DFT results

* C$_{19}$H$_{18}$N$_2$ (P$\bar{1}$, triclinic): r2SCAN+rVV10 closest C–H contact distance 1.08 angstrom, closest C–N contact distance 1.28 angstrom, C–C nearest-neighbor distance 1.37 angstrom
* PdCu$_3$Au$_7$ intermetallic (P3m1, trigonal): DFT (r2SCAN) closest Pd–Cu contact distance 2.59 angstrom, closest Cu–Au contact distance 2.62 angstrom
* V$_5$IrPt$_4$ intermetallic (P4/mmm, tetragonal): DFT (r2SCAN) closest V–Ir contact distance 2.65 angstrom, Pt–Pt nearest-neighbor distance 2.71 angstrom, V–V nearest-neighbor distance 2.71 angstrom
* rubidium magnesium zinc chloride (RbMgZnCl$_5$) (C2/c, monoclinic): r2SCAN+rVV10 closest Zn–Cl contact distance 2.26 angstrom, closest Mg–Cl contact distance 2.39 angstrom, closest Rb–Cl contact distance 3.17 angstrom
* zirconium germanide (Zr$_2$Ge) (I4/mcm, tetragonal): DFT (r2SCAN) Ge–Ge nearest-neighbor distance 2.70 angstrom, closest Zr–Ge contact distance 2.86 angstrom
* praseodymium nickel antimonide (PrNi$_2$Sb$_2$) (I4/mmm, tetragonal): DFT (r2SCAN) closest Ni–Sb contact distance 2.49 angstrom, closest Pr–Sb contact distance 3.41 angstrom
* lutetium indium bromide (LuInBr$_6$) (C2, monoclinic): r2SCAN+rVV10 closest In–Br contact distance 2.69 angstrom, closest Lu–Br contact distance 2.74 angstrom
* CaAl$_2$Si$_2$O$_7$(OH)$_2$·H$_2$O (Pnma, orthorhombic): DFT (r2SCAN) closest H–O contact distance 0.96 angstrom, closest Si–O contact distance 1.62 angstrom, closest Al–O contact distance 1.87 angstrom, closest Ca–O contact distance 2.38 angstrom
* lanthanum cobalt silicide (La$_2$Co$_5$Si$_4$) (Fmmm, orthorhombic): DFT (r2SCAN) closest Co–Si contact distance 2.23 angstrom, closest La–Co contact distance 3.19 angstrom
* hafnium bismuth sulfide (Hf$_4$Bi$_3$S) (Pmmn, orthorhombic): r2SCAN+rVV10 closest Hf–S contact distance 2.57 angstrom, closest Hf–Bi contact distance 2.89 angstrom
* zirconium iron phosphide (Zr$_2$FeP$_2$) (C2/m, monoclinic): DFT (r2SCAN) closest Fe–P contact distance 2.25 angstrom, closest Zr–Fe contact distance 2.62 angstrom, closest Zr–P contact distance 2.64 angstrom
* SrLaNi8B2 (P6/mmm): DFT (r2SCAN) closest Ni–B contact distance 2.03 angstrom, Ni–Ni nearest-neighbor distance 2.50 angstrom, closest Sr–Ni contact distance 2.90 angstrom, closest La–Ni contact distance 2.94 angstrom